Computed values

formula	space group	theory	states at the Fermi level [per eV per atom]
La4Au3Sn	#25	r²SCAN	0.86
TiTa2Au	P4mm	r²SCAN	0.91
In3SnSe6	P21/m	r²SCAN+rVV10	0.12
Y2Pt2Si3	Cmcm	r²SCAN	0.35